Formula & Space group & System & Functional & Lowest optical phonon at the zone centre (negative if imaginary) [cm⁻¹] \\
\hline
TiCu & P3m1 & - & MACE-MPA-0 (machine-learned potential) & 46.26 \\
Nb4GeC3 & P-43m & - & DFT-LDA & 114.2 \\
Sr3Bi2O8 & R-3m & - & r2SCAN meta-GGA & -123.1 \\
B20 CoSi & P213 & +2.4% biaxial strain in the (111) plane, other dimensions held & PET-OMat-S+D3(BJ) (machine-learned potential) & 171.4 \\
ordered CdSe0.5S0.5 & P-4m2 & +2% uniaxial strain parallel to [100] & DFT (PBEsol) & 45.88 \\
InGa3AlN5 & Cm & - & SevenNet-l3i5+D3(BJ) (machine-learned potential) & 107.6 \\
ordered ZnS0.5Se0.5 & P6_3mc & - & DFT (PBEsol) & 39.43 \\
TaNbC2 & P-6m2 & +1.6% biaxial strain in the (0001) plane & r2SCAN meta-GGA & 199.9 \\
palladium(II) sulfide (PdS) & P4_2/mmc & at the lattice parameters of PtS & PET-OMat-S (machine-learned potential) & 113.9 \\
ordered Ga0.2Al0.8P0.2As0.8 & R3m & - & DFT (PBE) & 49.58 \\
ordered Sn0.5Ge0.5Se0.5Te0.5 & R3m & +2% uniaxial strain parallel to [0001] & MACE-MPA-0 (machine-learned potential) & 55.67 \\
monoclinic NiP2 & C2/c & -0.8% biaxial strain in the (100) plane & DFT (PBEsol) & 95.05 \\
sodium niobium osmium oxide (Na2NbOsO6) & R-3 & - & MACE-MPA-0 (machine-learned potential) & 50.74 \\
Ga5AlP4As2 & Cm & - & DFT (PBEsol) & 70.84 \\
ordered Ga0.75Al0.25As & Amm2 & at 4 gigapascals & GFN1-xTB (tight binding) & 34.74 \\
Ga6Al2N7P & Cm & - & PET-OMat-S (machine-learned potential) & 76.33 \\
TaNb2Bi3 & Cm & - & DFT (PBE) & 53.54 \\
cadmium zinc sulfide (Cd4Zn3S7) & Imm2 & - & PET-OMAD-S+D3(BJ) (machine-learned potential) & 34.33 \\
cadmium zinc telluride (Cd2ZnTe3) & Imm2 & uniaxially strained by +1.5% along [001], zero transverse strain & MACE-MPA-0 (machine-learned potential) & 36.60 \\
scandium yttrium nitride (Sc6YN7) & R-3m & - & PET-OMAD-S+D3(BJ) (machine-learned potential) & 96.26 \\
TiSSe & - & sheet, on the lattice of HfSSe & DFT-LDA & 46.83 \\
Hg4Se3Te & P3m1 & - & DFT-LDA & 16.93 \\
niobium(IV) oxide (NbO2) & Fm-3m & at 6 gigapascals & MACE-MPA-0 (machine-learned potential) & 224.3 \\
CsW2N6 & Fd-3m & - & PET-MAD-S 1.6 (machine-learned potential) & -313.3 \\